Calculated properties

1. CaBe2B2N4 in P4/m, tetragonal: DFT (PBE) formation energy -0.90 eV/atom
2. TiVIn2 in P4/mmm: DFT (r2SCAN) largest atomic moment 2.15 μB, magnetisation 0.00 T, size of the spin polarisation at Fermi level 0.0 %
3. MoRhGeAs in P21/m, monoclinic: DFT (r2SCAN) theoretical band gap 0.00 eV
4. (NH4)2HAsO4 in P21/c, monoclinic: diffusion Monte Carlo on cohesion (with LDA's fixed nodes) cohesive energy by diffusion Monte Carlo 3.65 eV per atom
5. Ru2ZrGe in Fm-3m, cubic: hybrid DFT (HSE06) theoretical band gap 0.64 eV
6. TaReCoGe in F-43m, cubic, spin-restricted: DFT (r2SCAN) formation energy 0.02 eV/atom
7. Ba2LaSc3O8 in P4/mmm: DFT (PBE) formation energy -3.30 eV/atom
8. Li2ScCu2Al in P3m1, trigonal, spin-restricted: DFT (PBE) theoretical band gap 0.00 eV